First-principles data

HfZr2MoN4 (P2/m) by PET-OMat-S (machine-learned potential) -> bulk modulus B 257 GPa